triclinic Y$_3$Rh$_4$In$_7$ (P$\bar{1}$), neutral interstitial In (In$_{i}$), 28-atom cell by HISS → density of states within about 0.4 eV of the Fermi level 0.372 states/eV per atom
Nb5MoN6 (P-31m) by GGA-PBEsol → density of states within about 0.4 eV of the Fermi level 0.336 states/eV per atom, shear modulus (Hill average) 208.4 GPa, Young's modulus (Hill average) 519.0 GPa, highest zone-centre vibration of the computed cell 589.7 cm⁻¹, energy of mixing from MoN and NbN in the P63/mmc structure -12.41 meV/atom, Poisson's ratio (Hill average) 0.245
rhombohedral Ba$_4$Ag$_2$Ga (R$\bar{3}$m), neutral Ag vacancy (V$_{Ag}$), 28-atom cell by GGA-PBEsol → density of states within about 0.4 eV of the Fermi level 0.851 states/eV per atom
orthorhombic BaNiIrAs$_2$ (F222) by GGA-PBEsol → density of states within about 0.4 eV of the Fermi level 0.792 states/eV per atom
tetragonal Sc$_3$Cu$_2$Zn (P4/mmm), Pd-for-Cu substitution (Pd$_{Cu}$), 12.5% Pd by AM05 → density of states within about 0.4 eV of the Fermi level 0.840 states/eV per atom
tetragonal VNi$_5$In (P4/mmm), neutral Ni vacancy (Vac$_{Ni}$) (12-fold site), 28-atom cell by LDA → density of states within about 0.4 eV of the Fermi level 0.730 states/eV per atom
orthorhombic TaMo$_{11}$Ir$_4$ (Immm), close pair by r²SCAN → density of states within about 0.4 eV of the Fermi level 0.997 states/eV per atom, interaction energy of the pair (negative for attraction) 0.194 eV
tetragonal MgLaCoAl$_2$ (P4/mmm), Pt-for-Co substitution (Pt$_{Co}$), 1 in 8 by r2SCAN+rVV10 → density of states within about 0.4 eV of the Fermi level 0.390 states/eV per atom
orthorhombic ordered Ba$_{0.5}$Ca$_{0.5}$Au$_5$ (Pmmm), neutral Au vacancy (V$_{Au}$) (site 2 of 5), 24-atom cell by GGA-PBEsol → density of states within about 0.4 eV of the Fermi level 0.356 states/eV per atom
monoclinic SrCa$_2$YPt (P2/m), K-for-Sr substitution (K$_{Sr}$), 1 in 6 by r²SCAN → density of states within about 0.4 eV of the Fermi level 0.725 states/eV per atom
trigonal FeCoNi$_3$ (P3m1) by OFR2 → density of states within about 0.4 eV of the Fermi level 1.087 states/eV per atom, spin polarisation near the Fermi level -61.49 %, largest spin moment on one atom 2.491 μB
trigonal Ta$_2$Nb$_3$C$_2$N$_3$ (P3m1), P-for-C substitution (P$_{C}$) (next to 6 Ta), 1 in 8 by r2SCAN+SOC → density of states within about 0.4 eV of the Fermi level 0.424 states/eV per atom